First-principles data

Q: What does ωB97X-D3(BJ) give for gaseous GeMe3(OH) (name: hydroxytrimethylgermane)?
A: The maximum C-Ge-O angle is 109 degrees.